According to scalar-relativistic ωB97M-V, the isolated neutral Fe–Se diatomic system (CM-frame energies, classical scattering off the repulsive wall of the lowest electronic state found) (remark: not checked against measurements) has a momentum-transfer cross section (at 100 eV) of 3.70 Å², a momentum-transfer cross section (at 300 eV) of 2.33 Å², a momentum-transfer cross section (at 1000 eV) of 1.24 Å² and a momentum-transfer cross section (at 3000 eV) of 0.620 Å².

According to HISS, a near-interface V_O at the 4H-SiC(0001)/Al₂O₃ interface (a-Al₂O₃/4H-SiC(0001̄) C-face, interface 2, 1.8 Å into the a-Al₂O₃, site bonded to 3 Al) (remark: one site in one model; shallow levels aren't counted; includes a wider rearrangement of the stack; a lower structure may be missing) has a stable charge with the Fermi level at the VBM of 4H-SiC of 2 e and a stable charge with the Fermi level at the CBM of 4H-SiC of -2 e.

At the r2SCAN+rVV10 level, the etch step (*O)2SiF2 + H2O(g) → (*O)SiF2(OH) + *OH (H2O breaking the Si-O back bond) on OH-covered amorphous SiO₂ (4.1 nm⁻²) (reactant-state bonds at one Si centre: r(Si–F) = 1.58/1.58 Å, r(Si–O) = 1.59/1.61 Å, cell area = 1.45 nm²) (remark: this method missed its lab check on barriers; one patch of a glass that a learned potential made; one site of one small amorphous model; the reference surface relaxed to a lower form; the surface is metastable, as it has a lower form) shows an activation barrier (from the adsorbed state) of 1.05 eV, a transition-state energy (relative to the separated reactants) of 0.61 eV, a reverse barrier of 0.85 eV and an overall barrier (largest rise from any state to a later one) of 1.05 eV.

At the ωB97M-V without VV10//ωB97X-D3(BJ) level, gaseous TiMeF2 (name: difluoro(methyl)titanium) shows a dipole moment of 1.17 D.

At the PBE0-D3(BJ) level, the gas-phase reaction VO(OiPr)3 → VO(OiPr)2 + OiPr (remark: not checked against measurements) shows a bond dissociation enthalpy at 298 K of 348.3 kJ/mol and a reaction entropy at 298 K and 1 bar of 240 J/(mol K).

At the r2SCAN + T-matrix and Boltzmann transport level, substitutional sulfur in diamond cubic silicon (BTE-RTA, T = 300 K, q = +2, n_def = 1e20 cm⁻³, carrier-phonon scattering not included) (remark: this method missed its lab check on dopants that give free carriers) shows a phonon frequency (below which 50% of the heat is carried) of 2.1 THz and a phonon mean free path (below which 50% of the heat is carried) of 920 nm.

At the ωB97M-V level, the gas-phase reaction Ti(NMe2)3(OtBu) → Ti(NMe2)3(OH) + Me2C=CH2 (remark: not checked against measurements) shows an activation enthalpy at 298 K (one step) of 245.7 kJ/mol, a Gibbs energy of activation at 298 K and 1 bar (one step) of 245 kJ/mol, a Gibbs energy of activation at 500 K and 1 bar (one step) of 244 kJ/mol, a Gibbs energy of activation at 700 K and 1 bar (one step) of 243 kJ/mol and an activation entropy at 298 K and 1 bar (one step) of 3 J/(mol K).

According to PBEsol, polar o-phase ZrO₂ with Si on 6.25% of cation sites, the dopants occupying neighbouring cation planes one after another, perpendicular to the Pca2_1 c axis (no external stress, supercell composition Zr₃₀Si₂O₆₄) has a mean static permittivity (at fixed strain) of 28.0, a static permittivity along the long axis a (at fixed strain) of 21.8, a static permittivity along b (at fixed strain) of 29.7 and a static permittivity along the polar axis c (at fixed strain) of 32.5.

At the ωB97M(2)//PBE0-D3(BJ) level, gaseous Ru(hfac)2 (hfac: hexafluoroacetylacetonato) shows an energy of the singlet relative to the triplet of 40.5 kJ/mol.

At the ωB97M-V/C-PCM//B3LYP-D4 with no outer waters level, the aqueous equilibrium [Fe(C2H7NO)(H2O)5]³⁺ + C2H7NO ⇌ [Fe(C2H8NO)2(OH)2(H2O)2]³⁺ + H2O (ligand, in any protonation state: ethanolamine) (remark: the same calculation in ωB97M-V/SMD missed its lab check) shows a log10 of the binding constant at 25 °C of 13.1.

At the r2SCAN ΔSCF on r2SCAN+rVV10 geometries level, a surface O atom (bonded to 2 Zr, and to C of the adsorbate; 0.1 Å above the adsorbate-free surface's top heavy atom) beside intact adsorbed Mo(CO)6 on bare monoclinic-phase ZrO₂ (1̄11) substrate (surface coverage 0.75 nm⁻²) (remark: its lab check passed, but had no case like this) shows a core-level O 1s binding energy (from the vacuum level of the adsorbate-free surface, calibrated to one measured line) of 536.44 eV, a core-level O 1s binding-energy shift (relative to the substrate's own line) of 1.29 eV, an initial-state part of the O 1s shift (relative to the substrate's own line) of 0.70 eV and a final-state (screening) part of the O 1s shift (relative to the substrate's own line) of 0.59 eV.

According to r2SCAN+rVV10, the reaction RuCp2 → Ru(C5H5)* + C5H5* (dissociative adsorption) on O-precovered Ru(0001) (0.25 ML, hcp hollows, 2×2 overlayer) (surface supercell of 1.01 nm²) (remark: this method missed its lab check on barriers; a higher saddle may lie on the way; the saddle covers only part of the step) has an activation barrier (from the adsorbed state) of 0.81 eV, a transition-state energy (relative to the separated reactants) of -0.30 eV, a reverse barrier of 0.72 eV and an overall barrier (largest rise from any state to a later one) of 0.81 eV.

At the r2SCAN+rVV10//rev-vdW-DF2 level, Ru(CH3C(CH2)C(CH2)CH2)(CO)3 adsorbed on Ru/Si-terminated CsCl-type RuSi(110) (remark: the same calculation in rev-vdW-DF2 missed its lab check) shows a formation energy (against Ru(s), CH4(g), H2O(g) and H2(g)) of 10.76 eV.

According to HSE06, interstitial W in gamma-InSe (R3m) (with the pure elements as reservoirs) (remark: a lower state may be missing; a hybrid suits this metal reservoir poorly; not checked against measurements) has a formation energy with Fermi level in mid gap of 4.51 eV, a most stable charge with Fermi level in mid gap of 3 e, a formation energy with Fermi level at valence band top (charge +3) of 2.78 eV, a formation energy with Fermi level at valence band top (charge 0) of 4.82 eV and a formation energy with Fermi level at valence band top (charge -1) of 5.90 eV.

At the r2SCAN level, an In atom (neighbours O at 2.09, 2.10, 2.13, 2.15 and 2.32 Å; nearest metal Zn at 2.90 Å; 4.39 Å from the defect) at interstitial H (charge 0; as H on metal; nearest metals Zn at 1.7 Å, Zn at 2.2 Å, Zn at 2.6 Å, In at 2.6 Å and Zn at 2.6 Å) in amorphous In-Zn oxide (In:Zn = 1:5) (remark: a learned potential made the glass; this method's Ga and In couplings were 30 to 70% too small in two measured radicals; the isotropic part lacks core polarization; this form is never the stable one in HSE06) shows an isotropic ¹¹⁵In hyperfine coupling of 61.8 MHz, a principal ¹¹⁵In hyperfine value (smallest in size) of 57.3 MHz, a principal ¹¹⁵In hyperfine value (middle in size) of 57.6 MHz and a principal ¹¹⁵In hyperfine value (largest in size) of 70.6 MHz.

According to RPBE, magnesium oxide (MgO) (Fm3̄m, cubic) (tensile axis ∥ [111], all other σij = 0) (remark: past the first instability in r2SCAN) has a true tensile stress (at 32.5% tensile strain) of 62.3 GPa, a true tensile stress (at 35% tensile strain) of 63.2 GPa, a true tensile stress (at 37.5% tensile strain) of 63.8 GPa, a true tensile stress (at 40% tensile strain) of 64.0 GPa, a true tensile stress (at 42.5% tensile strain) of 63.7 GPa and a true tensile stress (at 45% tensile strain) of 63.4 GPa.

At the rev-vdW-DF2 level, the elementary step cyclo[C(CH₃)CH₂CH₂CH₂CH₂]* → cyclo[C(CH₃)CH₂CH₂CH₂CH]* + H* on the Ir(111) surface shows a C-H distance in the transition state (breaking bond) of 1.42 Å, a magnitude of the transition state's imaginary frequency (rigid slab) of 578 cm-1, a net Bader charge on the adsorbate in the transition state of 0.05 e and a zero-point correction to the forward barrier of -0.08 eV.

According to PBEsol on rescaled r2SCAN geometries, N at a vacancy trap on the Al sublattice of IrAl (Pm3̄m, cubic) (N coordination: 3 Al + 2 Ir, incl. E_f of the Al vacancy, μ_N from N₂(g), μ_Al from elemental Al) (remark: not checked against measurements; the real crystal is probably full of vacancies, unlike this ideal one) has a solution energy (without zero-point energy) of 4.40 eV and a solution energy (with zero-point energy from r2SCAN) of 4.44 eV.

At the r2SCAN with spin–orbit coupling + Boltzmann transport with a constant relaxation time level, AuCu3-type YIn3 (Pm-3m) (r2SCAN structure) (remark: the same calculation in r2SCAN missed its lab check on Hall coefficients for a constant mean free path) shows an ordinary weak-field Hall coefficient at 295 K (negative if electron-like) of -3.61 ×10⁻¹⁰ m³/C.

At the HSE06 on r2SCAN geometries level, Te substituting for Si at the (110) antiphase boundary in silicon carbide (SiC) (F4̄3m, cubic) (laterally displaced from the ideal structure, net charge 0 e (e > 0)) (remark: not checked against measurements; the cell has little or no gap; the reference site may not be converged; the charge may not stay on the guest) shows a segregation energy (on the site nearest the fault plane, negative if bound) of -1.184 eV.

According to rev-vdW-DF2 with spin-orbit coupling, a bilayer of α-In2Se3 (fourfold side down) in AbBcA BaAcB stacking (atomic planes listed from the bottom, A/B/C for anions and a/b/c for cations) (remark: not checked against measurements; rough, as the gap is nearly or fully closed; a layer's own planes slip at some shifts, so it may keep its form only by symmetry) has a valence band maximum relative to the vacuum above (at 0.04 of the way from Γ to K) of -6.456 eV, a share of the valence band maximum on layer 1 from the bottom of 76 %, a share of the valence band maximum on layer 2 from the bottom of 24 %, a conduction band minimum relative to the vacuum above (at 0.04 of the way from Γ to K) of -6.441 eV, a share of the conduction band minimum on layer 1 from the bottom of 4 % and a share of the conduction band minimum on layer 2 from the bottom of 96 %.

At the rev-vdW-DF2 level, the reaction Rh(cod)(Cp)* → Rh(Cp)* + cod* on Rh(111) (cod: 1,5-cyclooctadiene) (remark: DFT didn't follow the whole path) shows a Rh-C distance in the transition state (breaking bond) of 2.22 Å, a magnitude of the transition state's imaginary frequency (rigid slab) of 199 cm-1, a net Bader charge on the adsorbate in the transition state of 0.29 e and a zero-point correction to the forward barrier of -0.16 eV.

According to a collision-limit estimate on ωB97M-V//PBE0-D3(BJ), the gas-phase reaction MnH(CO)5 → Mn(CO)5 + H (remark: not checked against measurements) has a log10 of an upper bound on the high-pressure rate constant in s⁻¹ (200 °C) of -14.6, a log10 of an upper bound on the high-pressure rate constant in s⁻¹ (300 °C) of -9.1 and a log10 of an upper bound on the high-pressure rate constant in s⁻¹ (400 °C) of -5.2.

At the r2SCAN level, a Zn atom (bonded to 4 O; 3.73 Å from the defect) at interstitial H (charge -1; as a hydroxyl; nearest metals Ga at 2.5 Å, In at 2.6 Å, Zn at 2.8 Å, In at 3.0 Å and In at 3.1 Å) in amorphous InGaZnO₄ with a low mass density of 5.24 g cm⁻³ (remark: such values missed their lab check; a learned potential made the glass; metals trap two of the electrons, and in HSE06 such forms are almost never as stable as charge +1) shows a quadrupole coupling C_Q of ⁶⁷Zn of 20.3 MHz and a field-gradient asymmetry η of 0.83.

At the PBE0-D3(BJ) level, the gas-phase reaction Ge(OEt)4 → GeH(OEt)3 + MeCHO shows a magnitude of the transition state's imaginary frequency of 609 cm-1, a C-H distance in the transition state (breaking bond) of 1.497 Å, a Ge-O distance in the transition state (breaking bond) of 2.144 Å and a Ge-H distance in the transition state (forming bond) of 1.670 Å.

At the harmonic transition-state theory on optB88-vdW//rev-vdW-DF2 level, the reaction Mo(N(CH3)2)2* → Mo(CH3NCH2)(N(CH3)2)* + H* on Si-terminated tetragonal MoSi2(112) (remark: the same calculation in rev-vdW-DF2 missed its lab check on barriers; the barrier may be too low, as DFT didn't follow the whole path) shows a log10 of the forward rate constant in s⁻¹ (200 °C) of 6.2, a log10 of the forward rate constant in s⁻¹ (300 °C) of 7.4, a log10 of the forward rate constant in s⁻¹ (400 °C) of 8.2 and a log10 of the backward rate constant in s⁻¹ (300 °C, per site at unit coverages) of 7.5.

At the transition-state theory on r2SCAN+rVV10 level, the reaction Hf(NMe2)4 → C8H23HfN4* + H* (by C-H scission; Hf(NMe2)4 = tetrakis(dimethylamido)hafnium) at a full inhibitor layer of ethanol (bound by EtOH → C2H5O* + ½ H2; 4.7 per nm²), less one molecule per cell, on clean Cu(111) (lateral cell area 1.48 nm², under 10 Pa of gas) (remark: not checked against measurements; from a constrained structure, not a true saddle; the inhibitors move aside, over an unknown barrier; with estimated vibrations) shows a log10 of the prefactor of the reaction from the adsorbed state in s⁻¹ (250 °C) of 13.1 and a log10 of the rate constant of the reaction from the adsorbed state in s⁻¹ (250 °C) of 0.2.

At the HISS level, an O dangling bond with a single Al back neighbor near the interface of an amorphous Al₂O₃ film on monolayer WSe₂ (a-Al₂O₃ side of interface 2, d = 1.2 Å) (remark: one site in one model; one charge is only metastable; the glass itself may hold the carrier; not converged with the cell's size; the same calculation in HSE06 missed its lab check) shows a transition level above valence band of monolayer WSe2 (+1/0) of -0.80 eV.

At the HSE06 ΔSCF on r2SCAN+rVV10 geometries level, an F atom (in F5W; bonded to W) of the adsorbed product of the step O-H* + WF6 → O-WF5* + HF on hydroxylated α-Al2O3(0001), with 15.3 bridging OH per nm² (coverage 0.73 per nm²) (remark: its lab check passed, but had no case like this; the product may have lower forms; less sure, as electrons probably drifted into a level that the hole pulls down) shows a core-level F 1s binding energy (from the vacuum level of the adsorbate-free surface, calibrated to one measured line) of 688.97 eV.

At the r2SCAN level, a freestanding 0.76 nm (101̄0) film of tungsten carbide (WC) (P6̄m2, hexagonal) (C-terminated upper face, dissimilar lower face, 6 atomic layers) (remark: magnetic here, unlike the bulk, perhaps spuriously) shows a relaxed interlayer spacing (layers 1 and 2 from the top) of 0.618 Å, a relaxed interlayer spacing (layers 2 and 3 from the top) of 1.704 Å and a relaxed interlayer spacing (layers 3 and 4 from the top) of 0.838 Å.

At the r2SCAN level, an In atom (bonded to 5 O; to 6 O without the defect; 2.58 Å from the defect) at an O vacancy holding one H (charge -1; as H on metal; the missing O was bonded to 3 Ga; nearest metals In at 1.6 Å, Zn at 1.7 Å, In at 2.6 Å, Ga at 2.7 Å and Zn at 3.9 Å) in amorphous InGaZnO_x (In/Ga/Zn molar ratio 1/2/1) (remark: such values missed their lab check, which had only other elements; a learned potential made the glass; metals trap two of the electrons, and in HSE06 such forms are almost never as stable as charge +1) shows a quadrupole coupling C_Q of ¹¹⁵In of 143 MHz and a field-gradient asymmetry η of 0.55.

According to ωB97M-V//PBE0-D3(BJ) in PySCF, the gas-phase reaction WOCl → WCl + O (remark: not checked against measurements) has a reaction enthalpy at 298 K of 700.3 kJ/mol.